Simulation summary

GaAs (space group #216), substitutional O on the As site at the Ga-core 30° Shockley partial, Burgers vector 1/6⟨112⟩, line along ⟨110⟩, glide plane (111), core structure: glide set, with its core atoms paired along the line, one defect per 16.0 Å of line by HSE06 on r²SCAN geometries (remark: not checked against measurements; includes the potential of a charged line, which depends on the cell) → core-site defect level (+1/-1) above bulk Ev 1.05 eV
GaN (space group P63mc), Ga vacancy at the threading screw (c-type) dislocation, Burgers vector [0001], line along [0001], lowest core structure found, one defect per 10.4 Å of line by r²SCAN (remark: not checked against measurements) → core-site defect level (+1/0) above bulk Ev 1.14 eV, core-site defect level (0/-1) above bulk Ev 1.55 eV, (+1/0) transition level above the bulk valence band maximum for the defect in bulk material 0.06 eV, (0/-1) transition level above the bulk valence band maximum for the defect in bulk material 1.00 eV, (-1/-2) transition level above the bulk valence band maximum for the defect in bulk material 1.33 eV, (-2/-3) transition level above the bulk valence band maximum for the defect in bulk material 1.77 eV
SiC (space group #186), interstitial hydrogen at the basal 90° Shockley partial with an silicon core, 4H polytype, Burgers vector 1/3⟨1-100⟩, line along ⟨11-20⟩, glide plane (0001), core structure: glide set, with the double-period reconstruction, one defect per 12.3 Å of line by r²SCAN (remark: not checked against measurements) → core-site defect level (+1/-1) above bulk Ev 1.72 eV, (+1/-1) transition level above the bulk valence band maximum for the defect in bulk material 1.35 eV
Si (space group Fd-3m), Au on Si's site at the Frank partial of interstitial type, Burgers vector 1/3⟨111⟩, line along ⟨110⟩, fault plane (111), core structure: 5/7 ring, with every atom fourfold, one defect per 15.4 Å of line by r²SCAN (remark: not checked against measurements) → (+1/0) transition level above the bulk valence band maximum for the defect in bulk material 0.14 eV, (0/-1) transition level above the bulk valence band maximum for the defect in bulk material 0.50 eV